Calculated properties

In4Te3Se (Pmn21)
functional: HSE06
calculated Eg (monolayer): 1.48 eV

Y(SeO3)F (P21/m), Cl_O, at (0.08, 0.25, 0.48) on a 2e lattice site
functional: r2SCAN with HSE06 band edges
transition level ε(+1/0) measured from the VBM: 2.25 eV
transition level ε(+1/0) measured down from the CBM: 3.25 eV
transition level ε(0/−1) measured from the VBM: 3.17 eV
transition level ε(0/−1) measured down from the CBM: 2.32 eV

(0001)-oriented 1T-titanium diselenide surface (P-3m1), Se-terminated, with Ti beneath
functional: r2SCAN+rVV10
surface relaxation Δz of the outer Se atoms (relative to the slab center, outward positive): 0.03 Å

Ba2Mg(BO3)2 (R-3m), Mg on Ba's site
functional: r2SCAN with HSE06 band edges
transition level ε(+1/0) measured from the VBM: 0.88 eV
transition level ε(+1/0) measured down from the CBM: 5.73 eV
transition level ε(0/−1) measured from the VBM: 4.72 eV
transition level ε(0/−1) measured down from the CBM: 1.89 eV
transition level ε(−1/−2) measured from the VBM: 5.55 eV
transition level ε(−1/−2) measured down from the CBM: 1.06 eV

rock-salt magnesium oxide, Zr_Mg
functional: r2SCAN with HSE06 band edges
transition level ε(+2/+1) measured from the VBM: 4.95 eV
transition level ε(+2/+1) measured down from the CBM: 1.59 eV
transition level ε(+1/0) measured from the VBM: 5.89 eV
transition level ε(+1/0) measured down from the CBM: 0.65 eV

chalcopyrite silver aluminum sulfide, P_S, under the most favorable growth conditions for the defect
functional: r2SCAN with HSE06 band edges
formation energy ΔEf with the Fermi level at the center of the bandgap: 1.15 eV

(110)-oriented Cs9GaO4 surface (I4/mcm), Cs-terminated, with 4 Cs beneath
functional: r2SCAN+rVV10
work function Φ: 2.12 eV

AgCuAl2O4 (P-6m2)
functional: r2SCAN
dNN(Cu–O): 1.86 Å
dNN(Al–O): 1.91 Å
dNN(Ag–O): 2.11 Å